First-principles data

With HSE06, we obtain for Co on the Al site in wurtzite aluminum nitride (charge -1, spin 3/2, about C3v symmetry, nucleus: Al with 4 N at 1.86 to 1.90 Å, 3.07 Å from the atom with the most spin, mean of 3 alike) a quadrupole coupling eQVzz/h of ²⁷Al of -2.84 MHz, a field-gradient asymmetry η of 0.01, a net spin on the atom (in its Voronoi cell) of 0.004 electrons, a net p spin on the atom (in its PAW sphere) of 0.001 electrons and a net d spin on the atom (in its PAW sphere) of 0.001 electrons.